Within AM05, ordered Mg₀.₅Zn₀.₅Se in #166 (under biaxial strain of -1% in the (0001) plane) is found to have a strain energy Es of 2.161 meV atom⁻¹ and an avg. in-plane stress (+ = tension) of -1.510 GPa.

ScGa₂AlN₄ in #111 (under biaxial strain of -0.8% in the (100) plane) was studied in PET-OMat-S (machine-learned potential), where its strain energy Es equals 0.981 meV atom⁻¹ and its avg. in-plane stress (+ = tension) equals -1.673 GPa.

Within r2SCAN+rVV10, 2H-MoTe₂ in #194 (+1.5% axial strain in the [11̄00] direction) is found to have a strain energy Es of 1.944 meV atom⁻¹ and a σ (uniaxial, tension positive) of 1.700 GPa.

Within r2SCAN meta-GGA, rhombohedral Al4C3 in R-3m (-3% biaxial strain in the (10-10) plane, other dimensions held) is found to have a strain energy Es of 29.42 meV atom⁻¹ and an avg. in-plane stress (+ = tension) of -14.62 GPa.

Within r2SCAN meta-GGA, Mg2Cd3S3Te2 in R3m (+1.6% uniaxial strain along [11-20]) is found to have a strain energy Es of 1.026 meV atom⁻¹ and a σ (uniaxial, tension positive) of 0.723 GPa.

Within r2SCAN+D3(BJ)-ATM, CsSrCO₃F in #187 (under biaxial strain of +1.5% in the (112̄0) plane) is found to have a strain energy Es of 2.216 meV atom⁻¹ and an avg. in-plane stress (+ = tension) of 1.319 GPa.

Within GFN1-xTB (tight binding), ordered In₀.₅Ga₀.₅N in #115 (under biaxial strain of -1% in the (100) plane) is found to have a strain energy Es of 1.497 meV atom⁻¹ and an avg. in-plane stress (+ = tension) of -1.641 GPa.

Within GGA-PBEsol, ilmenite-type ZnTiO₃ (+0.75% axial strain in the [0001] direction) is found to have a strain energy Es of 0.371 meV atom⁻¹ and a σ (uniaxial, tension positive) of 1.555 GPa.

Within r2SCAN meta-GGA, scheelite-type YVO₄ (+1% axial strain in the [001] direction) is found to have a strain energy Es of 0.614 meV atom⁻¹ and a σ (uniaxial, tension positive) of 1.650 GPa.

AlSb in P63/mmc (-2% biaxial strain in the (0001) plane) was studied in HSE06 hybrid DFT (remark: doubtful), where its strain energy Es equals 7.931 meV atom⁻¹.

2H-WTe2 in P63/mmc (+2.4% biaxial strain in the (0001) plane, other dimensions held) was studied in rVV10, where its strain energy Es equals 13.45 meV atom⁻¹ and its avg. in-plane stress (+ = tension) equals 3.215 GPa.

Within DFT-LDA, Mg₂Pb₃S₅ in #166 (-1% axial strain in the [11̄00] direction) is found to have a strain energy Es of 0.555 meV atom⁻¹ and a σ (uniaxial, tension positive) of -0.832 GPa.

Within DFT-LDA, Mg₂C₃ in #12 (under biaxial strain of +1.5% in the (100) plane) is found to have a strain energy Es of 2.113 meV atom⁻¹ and an avg. in-plane stress (+ = tension) of 2.145 GPa.

MgHfN2 in R-3m (-0.5% uniaxial strain along [0001]) was studied in PET-OMAD-S (machine-learned potential), where its strain energy Es equals 0.303 meV atom⁻¹ and its σ (uniaxial, tension positive) equals -1.764 GPa.

Ca₂SnTe₃ in #71 (+1% axial strain in the [010] direction) was studied in r2SCAN meta-GGA, where its strain energy Es equals 0.968 meV atom⁻¹ and its σ (uniaxial, tension positive) equals 0.929 GPa.

monoclinic In₂Ge₂O₇ (+2.4% [100]/[010] shear strain) was studied in r2SCAN meta-GGA, where its strain energy Es equals 1.179 meV atom⁻¹ and its tangential stress equals 1.213 GPa.

Li₂Ta₂SeS₃ in #156 (-0.75% axial strain in the [11̄00] direction) was studied in GGA-PBEsol, where its strain energy Es equals 0.521 meV atom⁻¹ and its σ (uniaxial, tension positive) equals -1.412 GPa.

Within r2SCAN+D3(BJ)-ATM, PdF₄ in #43 (under biaxial strain of +1.6% in the (001) plane) is found to have a strain energy Es of 2.017 meV atom⁻¹ and an avg. in-plane stress (+ = tension) of 1.645 GPa.

SrSbBiO₆ in #149 (+1.5% axial strain in the [112̄0] direction) was studied in GGA-PBEsol, where its strain energy Es equals 1.397 meV atom⁻¹ and its σ (uniaxial, tension positive) equals 1.987 GPa.

1T-HfSe₂ (under biaxial strain of -3.6% in the (0001) plane) was studied in r2SCAN+D3(BJ)+SOC, where its strain energy Es equals 32.54 meV atom⁻¹ and its avg. in-plane stress (+ = tension) equals -6.117 GPa.

K2NiF4-type Ba₂SnO₄ (+3% axial strain in the [100] direction) was studied in PET-MAD-S 1.6 (machine-learned potential), where its strain energy Es equals 6.918 meV atom⁻¹ and its σ (uniaxial, tension positive) equals 4.315 GPa.

HfTiVN3 in P3m1 (+1.6% biaxial strain in the (0001) plane, other dimensions held) was studied in PET-OMat-S (machine-learned potential), where its strain energy Es equals 8.108 meV atom⁻¹ and its avg. in-plane stress (+ = tension) equals 7.790 GPa.

ordered Ga₀.₅Al₀.₅P in #115 (under biaxial strain of -0.8% in the (110) plane) was studied in r2SCAN meta-GGA, where its strain energy Es equals 1.324 meV atom⁻¹ and its avg. in-plane stress (+ = tension) equals -1.221 GPa.

cubic perovskite CsCdCl₃ (under biaxial strain of +3% in the (001) plane) was studied in BLYP, where its strain energy Es equals 8.559 meV atom⁻¹ and its avg. in-plane stress (+ = tension) equals 1.315 GPa.

cubic ZnTe (+4.5% [001]/[110] shear strain) was studied in r2SCAN+D3(BJ)-ATM, where its strain energy Es equals 6.103 meV atom⁻¹ and its tangential stress equals 1.542 GPa.

ordered MgSe₀.₅Te₀.₅ in #122 (under biaxial strain of -2.4% in the (001) plane) was studied in GGA-PBEsol, where its strain energy Es equals 4.157 meV atom⁻¹ and its avg. in-plane stress (+ = tension) equals -0.968 GPa.

Within GGA-PBEsol, In₄Al₂P₃Sb₃ in #156 (+1.6% [112̄0] uniaxial strain, lateral dimensions fixed) is found to have a strain energy Es of 1.979 meV atom⁻¹ and a σ (uniaxial, tension positive) of 1.463 GPa.

Within r2SCAN meta-GGA, scheelite-type CaMoO4 in I41/a (-1% biaxial strain in the (001) plane) is found to have a strain energy Es of 1.494 meV atom⁻¹ and an avg. in-plane stress (+ = tension) of -1.891 GPa.

Within MEAM (force field), cubic Laves phase TiCo₂ (+1.8% [001]/[110] shear strain) is found to have a strain energy Es of 1.209 meV atom⁻¹ and a tangential stress of 1.771 GPa.

rutile SnO₂ in #136 (+1.2% axial strain in the [100] direction) was studied in GGA-PBEsol, where its strain energy Es equals 0.604 meV atom⁻¹ and its σ (uniaxial, tension positive) equals 1.341 GPa.

Within GGA-PBEsol, Al₃AsSb₂ in #119 (-1.5% axial strain in the [001] direction) is found to have a strain energy Es of 1.080 meV atom⁻¹ and a σ (uniaxial, tension positive) of -0.817 GPa.

CsRb₂ReO₄ in #82 ((001) biaxial strain, ε∥ = +2.4%, ε⊥ = 0) was studied in GGA-PBEsol, where its strain energy Es equals 6.429 meV atom⁻¹ and its avg. in-plane stress (+ = tension) equals 1.834 GPa.